DFT results

monoclinic ZrO₂, Fe on the Zr site (Fe_Zr), charge +1, spin 5/2, about C1 symmetry, nucleus: O with 1 Fe at 1.96 Å and 3 Zr at 2.19 to 2.56 Å, 1.96 Å from the atom with the most spin
functional: hybrid DFT (HSE06)
oxygen-17 hyperfine interaction tensor eigenvalue closest to zero: -0.72 MHz
¹⁷O HFC principal value A_ii (second largest in magnitude): -5.49 MHz
largest-magnitude principal value of the ¹⁷O hyperfine tensor: -6.31 MHz
core correction A_1c to the ¹⁷O Fermi-contact hyperfine coupling: 0.62 MHz

baddeleyite-type HfO₂, Ni on the Hf site (Ni_Hf), charge -2, spin 1, about C1 symmetry, nucleus: O with 3 Hf at 2.10 to 2.19 Å and 1 Ni at 2.20 Å, 2.2 Å from the atom with the most spin
functional: hybrid DFT (HSE06)
oxygen-17 hyperfine interaction tensor eigenvalue closest to zero: -12.3 MHz
¹⁷O HFC principal value A_ii (second largest in magnitude): -12.3 MHz
largest-magnitude principal value of the ¹⁷O hyperfine tensor: -21.3 MHz
core correction A_1c to the ¹⁷O Fermi-contact hyperfine coupling: 1.62 MHz

alpha-quartz SiO₂, B–Al defect pair (B_Si–Al_Si), charge -1, spin 1/2, about C1 symmetry, nucleus: O with 1 Si at 1.57 Å and 1 Al at 1.70 Å, 2.84 Å from the atom with the most spin
functional: hybrid DFT (HSE06)
remark: HSE06, which gave the structure, may spread the hole too far
oxygen-17 hyperfine interaction tensor eigenvalue closest to zero: 3.31 MHz
¹⁷O HFC principal value A_ii (second largest in magnitude): 3.35 MHz
largest-magnitude principal value of the ¹⁷O hyperfine tensor: -11.1 MHz
core correction A_1c to the ¹⁷O Fermi-contact hyperfine coupling: 3.80 MHz

corundum (Al₂O₃), H–Cl defect pair (Hᵢ–Cl_O), charge +1, spin 1/2, about C1 symmetry, nucleus: O with 4 Al at 1.84 to 1.98 Å and 1 H at 2.01 Å, 2.01 Å from the atom with the most spin
functional: hybrid DFT (HSE06)
remark: this charge is never the stable one
oxygen-17 hyperfine interaction tensor eigenvalue closest to zero: -26.2 MHz
¹⁷O HFC principal value A_ii (second largest in magnitude): -26.3 MHz
largest-magnitude principal value of the ¹⁷O hyperfine tensor: -53.7 MHz
core correction A_1c to the ¹⁷O Fermi-contact hyperfine coupling: 6.77 MHz

ZnGaInO₄ (space group P2/m, #10), Zn vacancy (V_Zn), Ga and Zn ordered in rows, charge -1, spin 1/2, about Cs symmetry, nucleus: O with 1 Zn at 2.02 Å and 3 In at 2.15 to 2.19 Å, 2.71 Å from the atom with the most spin
functional: hybrid DFT (HSE06)
remark: this charge is never the stable one
oxygen-17 hyperfine interaction tensor eigenvalue closest to zero: 6.86 MHz
¹⁷O HFC principal value A_ii (second largest in magnitude): 7.05 MHz
largest-magnitude principal value of the ¹⁷O hyperfine tensor: -25.6 MHz
core correction A_1c to the ¹⁷O Fermi-contact hyperfine coupling: 9.11 MHz

ordered Hf₀.₅Zr₀.₅O₂ (space group Pc, #7), vacancy–Al defect pair (V_O–Al_Hf), polar orthorhombic phase, Hf and Zr in alternate (001) planes, charge 0, spin 1/2, on the O site with 2 Hf and 2 Zr at a mean 2.19 Å, about C1 symmetry, nucleus: O with 2 Hf at 2.14 to 2.21 Å and 2 Zr at 2.14 to 2.26 Å, 2.21 Å from the atom with the most spin
functional: hybrid DFT (HSE06)
oxygen-17 hyperfine interaction tensor eigenvalue closest to zero: -7.65 MHz
¹⁷O HFC principal value A_ii (second largest in magnitude): -7.99 MHz
largest-magnitude principal value of the ¹⁷O hyperfine tensor: -18.4 MHz
core correction A_1c to the ¹⁷O Fermi-contact hyperfine coupling: 1.78 MHz

β-Ga2O3 (space group C2/m), N on O's site, charge 0, spin 1/2, on the O site with 3 Ga at a mean 1.87 Å, about Cs symmetry, nucleus: O with 3 Ga at 1.85 to 1.96 Å, 2.68 Å from the atom with the most spin
functional: hybrid DFT (HSE06)
oxygen-17 hyperfine interaction tensor eigenvalue closest to zero: -11.0 MHz
¹⁷O HFC principal value A_ii (second largest in magnitude): -11.0 MHz
largest-magnitude principal value of the ¹⁷O hyperfine tensor: -37.7 MHz
core correction A_1c to the ¹⁷O Fermi-contact hyperfine coupling: 7.21 MHz

sinoite (Si₂N₂O), vacancy–O defect pair (V_Si–O_N), charge 0, spin 1/2, about C1 symmetry, nucleus: O with 2 Si at 1.63 Å, part of the defect, 3.92 Å from the atom with the most spin
functional: hybrid DFT (HSE06)
oxygen-17 hyperfine interaction tensor eigenvalue closest to zero: 0.03 MHz
¹⁷O HFC principal value A_ii (second largest in magnitude): 0.05 MHz
largest-magnitude principal value of the ¹⁷O hyperfine tensor: -0.38 MHz
core correction A_1c to the ¹⁷O Fermi-contact hyperfine coupling: 0.01 MHz

B4 ZnO, vacancy–N defect pair (V_Zn–N_O), charge 0, spin 1/2, about C1 symmetry, nucleus: O with 4 Zn at 1.92 to 1.99 Å, 2.79 Å from the atom with the most spin
functional: hybrid DFT (HSE06)
remark: this charge is never the stable one
oxygen-17 hyperfine interaction tensor eigenvalue closest to zero: 2.45 MHz
¹⁷O HFC principal value A_ii (second largest in magnitude): 2.73 MHz
largest-magnitude principal value of the ¹⁷O hyperfine tensor: -5.40 MHz
core correction A_1c to the ¹⁷O Fermi-contact hyperfine coupling: 1.96 MHz

c-In₂O₃, In vacancy (V_In), charge -2, spin 1/2, on the In site with 6 O at a mean 2.19 Å, about C1 symmetry, nucleus: O with 4 In at 2.17 to 2.26 Å, 2.73 Å from the atom with the most spin
functional: hybrid DFT (HSE06)
remark: this charge is never the stable one
oxygen-17 hyperfine interaction tensor eigenvalue closest to zero: 3.86 MHz
¹⁷O HFC principal value A_ii (second largest in magnitude): 4.07 MHz
largest-magnitude principal value of the ¹⁷O hyperfine tensor: -22.5 MHz
core correction A_1c to the ¹⁷O Fermi-contact hyperfine coupling: 7.35 MHz

tetragonal TiSrO₃, H–vacancy defect pair (Hᵢ–V_Sr), charge 0, spin 1/2, about C1 symmetry, nucleus: O with 2 Ti at 2.06 to 2.09 Å and 2 Sr at 2.69 to 2.78 Å, with the most spin
functional: hybrid DFT (HSE06)
remark: this charge is never the stable one; some of the distortion may be the host's own
oxygen-17 hyperfine interaction tensor eigenvalue closest to zero: 74.3 MHz
¹⁷O HFC principal value A_ii (second largest in magnitude): 74.6 MHz
largest-magnitude principal value of the ¹⁷O hyperfine tensor: -281 MHz
core correction A_1c to the ¹⁷O Fermi-contact hyperfine coupling: 102 MHz

hafnon (HfSiO₄), Al on the Si site (Al_Si), charge 0, spin 1/2, about Cs symmetry, nucleus: O with 1 Al at 1.82 Å and 2 Hf at 2.20 to 2.35 Å, with the most spin
functional: hybrid DFT (HSE06)
remark: a lower, rearranged state exists
oxygen-17 hyperfine interaction tensor eigenvalue closest to zero: 76.7 MHz
¹⁷O HFC principal value A_ii (second largest in magnitude): 78.6 MHz
largest-magnitude principal value of the ¹⁷O hyperfine tensor: -298 MHz
core correction A_1c to the ¹⁷O Fermi-contact hyperfine coupling: 105 MHz